When Cu(hfac)(vtms) adsorbed on Al-terminated θ-CuAl2(001) precovered with 5.5 CH3 per nm² (1.83 nm² cell, hfac: hexafluoroacetylacetonate, vtms: vinyltrimethylsilane, SiC5H12) is calculated with rev-vdW-DF2 (remark: the surface itself rearranges; the layer rearranges into a higher form than its reference, and a lower one may exist; it may split as it lands), the Cu–O bond length in the adsorbate is 2.14 Å, the maximum O-C bond length within the adsorbate is 1.43 Å and the maximum C-F bond length within the adsorbate is 1.37 Å.